Simulation summary

an isolated pair of neutral Be and Sc atoms, lowest electronic state found, spin-unrestricted by scalar-relativistic r2SCAN → ⟨S**2⟩ at r = 0.07 Å 8.76, ⟨S**2⟩ at r = 0.1 Å 8.75, ⟨S**2⟩ at r = 0.125 Å 0.75, ⟨S**2⟩ at r = 0.15 Å 0.75, ⟨S**2⟩ at r = 0.2 Å 0.75, ⟨S**2⟩ at r = 0.25 Å 0.75
single gas-phase pair of neutral V and Pb atoms, lowest electronic state found, spin-unrestricted by scalar-relativistic r2SCAN → ⟨S**2⟩ at r = 1.3 Å 4.44, ⟨S**2⟩ at r = 1.4 Å 4.26, ⟨S**2⟩ at r = 1.5 Å 4.16, ⟨S**2⟩ at r = 1.6 Å 4.14, ⟨S**2⟩ at r = 1.8 Å 4.14, ⟨S**2⟩ at r = 2 Å 4.40
single gas-phase pair of neutral Al and In atoms, lowest electronic state found, spin-unrestricted by scalar-relativistic r2SCAN → ⟨S**2⟩ at r = 1.8 Å 2.03, ⟨S**2⟩ at r = 2 Å 2.03, ⟨S**2⟩ at r = 2.2 Å 2.02, ⟨S**2⟩ at r = 2.4 Å 2.01
single gas-phase pair of neutral Zr and Sb atoms, lowest electronic state found, spin-unrestricted by scalar-relativistic r2SCAN → ⟨S**2⟩ at r = 1.4 Å 3.77, ⟨S**2⟩ at r = 1.5 Å 3.77, ⟨S**2⟩ at r = 1.6 Å 3.76, ⟨S**2⟩ at r = 1.8 Å 3.77, ⟨S**2⟩ at r = 2 Å 0.76, ⟨S**2⟩ at r = 2.2 Å 0.76
single gas-phase pair of neutral H and K atoms, lowest electronic state found, spin-unrestricted by scalar-relativistic r2SCAN → ⟨S**2⟩ at r = 0.25 Å 2.00, ⟨S**2⟩ at r = 0.3 Å 0.49, ⟨S**2⟩ at r = 0.35 Å 0.28, ⟨S**2⟩ at r = 0.4 Å 0.15, ⟨S**2⟩ at r = 0.45 Å 0.14, ⟨S**2⟩ at r = 0.5 Å 0.23
single gas-phase pair of neutral Mg and Zn atoms, lowest electronic state found, spin-unrestricted by scalar-relativistic r2SCAN → ⟨S**2⟩ at r = 1.1 Å 2.01, ⟨S**2⟩ at r = 1.2 Å 2.01, ⟨S**2⟩ at r = 1.3 Å 2.01, ⟨S**2⟩ at r = 1.4 Å 2.01, ⟨S**2⟩ at r = 1.5 Å 2.01, ⟨S**2⟩ at r = 1.6 Å 2.01
single gas-phase pair of neutral Cl and Pt atoms, lowest electronic state found, spin-unrestricted by scalar-relativistic r2SCAN → ⟨S**2⟩ at r = 1.3 Å 0.76, ⟨S**2⟩ at r = 1.4 Å 0.76, ⟨S**2⟩ at r = 1.5 Å 0.76, ⟨S**2⟩ at r = 1.6 Å 0.76, ⟨S**2⟩ at r = 1.8 Å 0.76, ⟨S**2⟩ at r = 2 Å 0.77
an isolated pair of neutral Ti and Zn atoms, lowest electronic state found, spin-unrestricted by scalar-relativistic r2SCAN → ⟨S**2⟩ at r = 0.2 Å 2.01, ⟨S**2⟩ at r = 0.25 Å 6.01, ⟨S**2⟩ at r = 0.3 Å 6.01, ⟨S**2⟩ at r = 0.35 Å 2.02, ⟨S**2⟩ at r = 0.4 Å 2.01, ⟨S**2⟩ at r = 0.45 Å 0.00
an isolated pair of neutral Mn and In atoms, lowest electronic state found, spin-unrestricted by scalar-relativistic r2SCAN → ⟨S**2⟩ at r = 0.3 Å 2.06, ⟨S**2⟩ at r = 0.35 Å 0.00, ⟨S**2⟩ at r = 0.4 Å 0.00, ⟨S**2⟩ at r = 0.45 Å 0.50, ⟨S**2⟩ at r = 0.5 Å 0.00, ⟨S**2⟩ at r = 0.6 Å 0.00
single gas-phase pair of neutral F and Sc atoms, lowest electronic state found, spin-unrestricted by scalar-relativistic r2SCAN → ⟨S**2⟩ at r = 0.4 Å 2.00, ⟨S**2⟩ at r = 0.45 Å 2.00, ⟨S**2⟩ at r = 0.5 Å 2.54, ⟨S**2⟩ at r = 0.6 Å 2.00, ⟨S**2⟩ at r = 0.7 Å 2.00, ⟨S**2⟩ at r = 0.8 Å 2.00
single gas-phase pair of neutral La and Pt atoms, lowest electronic state found, spin-unrestricted by scalar-relativistic r2SCAN → ⟨S**2⟩ at r = 1.5 Å 0.76, ⟨S**2⟩ at r = 1.6 Å 0.75, ⟨S**2⟩ at r = 1.8 Å 0.75, ⟨S**2⟩ at r = 2 Å 0.75, ⟨S**2⟩ at r = 2.2 Å 0.75
single gas-phase pair of neutral Cu and Ag atoms, lowest electronic state found, spin-unrestricted by scalar-relativistic r2SCAN → ⟨S**2⟩ at r = 1.3 Å 0.00, ⟨S**2⟩ at r = 1.4 Å 0.00, ⟨S**2⟩ at r = 1.5 Å 0.00, ⟨S**2⟩ at r = 1.6 Å 0.00, ⟨S**2⟩ at r = 1.8 Å 0.00, ⟨S**2⟩ at r = 2 Å 0.00
single gas-phase pair of neutral Ca and Fe atoms, lowest electronic state found, spin-unrestricted by scalar-relativistic r2SCAN → ⟨S**2⟩ at r = 1.8 Å 2.15, ⟨S**2⟩ at r = 2 Å 2.34, ⟨S**2⟩ at r = 2.2 Å 6.17
single gas-phase pair of neutral Na and Al atoms, lowest electronic state found, spin-unrestricted by scalar-relativistic r2SCAN → ⟨S**2⟩ at r = 0.35 Å 0.00, ⟨S**2⟩ at r = 0.4 Å 0.00, ⟨S**2⟩ at r = 0.45 Å 0.00, ⟨S**2⟩ at r = 0.5 Å 0.00, ⟨S**2⟩ at r = 0.6 Å 2.02, ⟨S**2⟩ at r = 0.7 Å 2.01
single gas-phase pair of neutral S and Br atoms, lowest electronic state found, spin-unrestricted by scalar-relativistic r2SCAN → ⟨S**2⟩ at r = 1.8 Å 0.76, ⟨S**2⟩ at r = 2 Å 0.76
single gas-phase pair of neutral Ti and Ge atoms, lowest electronic state found, spin-unrestricted by scalar-relativistic r2SCAN → ⟨S**2⟩ at r = 1.2 Å 2.01, ⟨S**2⟩ at r = 1.3 Å 2.01, ⟨S**2⟩ at r = 1.4 Å 2.01, ⟨S**2⟩ at r = 1.5 Å 2.02, ⟨S**2⟩ at r = 1.6 Å 2.01, ⟨S**2⟩ at r = 1.8 Å 2.02
single gas-phase pair of neutral H and Sr atoms, lowest electronic state found, spin-unrestricted by scalar-relativistic r2SCAN → ⟨S**2⟩ at r = 0.05 Å 1.25, ⟨S**2⟩ at r = 0.07 Å 1.28, ⟨S**2⟩ at r = 0.1 Å 0.75, ⟨S**2⟩ at r = 0.125 Å 0.75, ⟨S**2⟩ at r = 0.15 Å 0.75, ⟨S**2⟩ at r = 0.2 Å 0.76
single gas-phase pair of neutral Ar and Sc atoms, lowest electronic state found, spin-unrestricted by scalar-relativistic r2SCAN → ⟨S**2⟩ at r = 1.8 Å 0.82, ⟨S**2⟩ at r = 2 Å 0.90, ⟨S**2⟩ at r = 2.2 Å 0.97, ⟨S**2⟩ at r = 2.4 Å 1.24, ⟨S**2⟩ at r = 2.6 Å 1.25, ⟨S**2⟩ at r = 2.8 Å 1.26
single gas-phase pair of neutral Kr and Zr atoms, lowest electronic state found, spin-unrestricted by scalar-relativistic r2SCAN → ⟨S**2⟩ at r = 0.7 Å 0.00, ⟨S**2⟩ at r = 0.8 Å 0.00, ⟨S**2⟩ at r = 0.9 Å 0.00, ⟨S**2⟩ at r = 1 Å 0.00, ⟨S**2⟩ at r = 1.1 Å 0.00, ⟨S**2⟩ at r = 1.2 Å 2.01
single gas-phase pair of neutral B and Hf atoms, lowest electronic state found, spin-unrestricted by scalar-relativistic r2SCAN → ⟨S**2⟩ at r = 0.15 Å 3.75, ⟨S**2⟩ at r = 0.2 Å 3.75, ⟨S**2⟩ at r = 0.25 Å 3.75, ⟨S**2⟩ at r = 0.3 Å 0.75, ⟨S**2⟩ at r = 0.35 Å 0.75, ⟨S**2⟩ at r = 0.4 Å 0.75
single gas-phase pair of neutral Mo and I atoms, lowest electronic state found, spin-unrestricted by scalar-relativistic r2SCAN → ⟨S**2⟩ at r = 1.4 Å 0.76, ⟨S**2⟩ at r = 1.5 Å 0.76, ⟨S**2⟩ at r = 1.6 Å 8.76, ⟨S**2⟩ at r = 1.8 Å 8.77, ⟨S**2⟩ at r = 2 Å 8.77, ⟨S**2⟩ at r = 2.2 Å 8.77
an isolated pair of neutral S and Bi atoms, lowest electronic state found, spin-unrestricted by scalar-relativistic r2SCAN → ⟨S**2⟩ at r = 0.3 Å 0.75, ⟨S**2⟩ at r = 0.35 Å 0.75, ⟨S**2⟩ at r = 0.4 Å 0.75, ⟨S**2⟩ at r = 0.45 Å 0.77, ⟨S**2⟩ at r = 0.5 Å 3.77, ⟨S**2⟩ at r = 0.6 Å 3.76
single gas-phase pair of neutral Si and Mn atoms, lowest electronic state found, spin-unrestricted by scalar-relativistic r2SCAN → ⟨S**2⟩ at r = 1.6 Å 4.02, ⟨S**2⟩ at r = 1.8 Å 4.47, ⟨S**2⟩ at r = 2 Å 4.97
single gas-phase pair of neutral S and Os atoms, lowest electronic state found, spin-unrestricted by scalar-relativistic r2SCAN → ⟨S**2⟩ at r = 0.3 Å 2.01, ⟨S**2⟩ at r = 0.35 Å 2.01, ⟨S**2⟩ at r = 0.4 Å 2.01, ⟨S**2⟩ at r = 0.45 Å 2.01, ⟨S**2⟩ at r = 0.5 Å 2.01, ⟨S**2⟩ at r = 0.6 Å 2.01
single gas-phase pair of neutral B and Bi atoms, lowest electronic state found, spin-unrestricted by scalar-relativistic r2SCAN → ⟨S**2⟩ at r = 0.5 Å 0.00, ⟨S**2⟩ at r = 0.6 Å 0.00, ⟨S**2⟩ at r = 0.7 Å 0.00, ⟨S**2⟩ at r = 0.8 Å 0.00, ⟨S**2⟩ at r = 0.9 Å 0.00, ⟨S**2⟩ at r = 1 Å 0.00
an isolated pair of neutral Be and W atoms, lowest electronic state found, spin-unrestricted by scalar-relativistic r2SCAN → ⟨S**2⟩ at r = 0.15 Å 2.00, ⟨S**2⟩ at r = 0.2 Å 2.00, ⟨S**2⟩ at r = 0.25 Å 1.00, ⟨S**2⟩ at r = 0.3 Å 1.00, ⟨S**2⟩ at r = 0.35 Å 1.00, ⟨S**2⟩ at r = 0.4 Å 2.01
single gas-phase pair of neutral Ne and Ag atoms, lowest electronic state found, spin-unrestricted by scalar-relativistic r2SCAN → ⟨S**2⟩ at r = 0.5 Å 0.77, ⟨S**2⟩ at r = 0.6 Å 0.89, ⟨S**2⟩ at r = 0.7 Å 0.76, ⟨S**2⟩ at r = 0.8 Å 0.76, ⟨S**2⟩ at r = 0.9 Å 0.76, ⟨S**2⟩ at r = 1 Å 0.76
an isolated pair of neutral O atoms, lowest electronic state found, spin-unrestricted by scalar-relativistic r2SCAN → ⟨S**2⟩ at r = 0.3 Å 2.00, ⟨S**2⟩ at r = 0.35 Å 2.00, ⟨S**2⟩ at r = 0.4 Å 2.00, ⟨S**2⟩ at r = 0.45 Å 2.00, ⟨S**2⟩ at r = 0.5 Å 2.00, ⟨S**2⟩ at r = 0.6 Å 2.00
single gas-phase pair of neutral Kr and Mo atoms, lowest electronic state found, spin-unrestricted by scalar-relativistic r2SCAN → ⟨S**2⟩ at r = 1.3 Å 2.01, ⟨S**2⟩ at r = 1.4 Å 6.02, ⟨S**2⟩ at r = 1.5 Å 6.02, ⟨S**2⟩ at r = 1.6 Å 6.03, ⟨S**2⟩ at r = 1.8 Å 6.03, ⟨S**2⟩ at r = 2 Å 6.04
pair of neutral Cu atoms in vacuum, lowest electronic state found, spin-unrestricted by scalar-relativistic r2SCAN → ⟨S**2⟩ at r = 2 Å 0.00
single gas-phase pair of neutral Y and La atoms, lowest electronic state found, spin-unrestricted by scalar-relativistic r2SCAN → ⟨S**2⟩ at r = 2.4 Å 0.02
pair of neutral Co atoms in vacuum, lowest electronic state found, spin-unrestricted by scalar-relativistic r2SCAN → ⟨S**2⟩ at r = 0.6 Å 6.00, ⟨S**2⟩ at r = 0.7 Å 2.02, ⟨S**2⟩ at r = 0.8 Å 2.02, ⟨S**2⟩ at r = 0.9 Å 2.02, ⟨S**2⟩ at r = 1 Å 2.01, ⟨S**2⟩ at r = 1.1 Å 2.02